Calculated properties

Formula  Space group  Functional  Volume per atom [Å^3/atom]
hexagonal CoAg  P-6m2, No. 187  MACE-MPA-0 (machine-learned potential)  14.7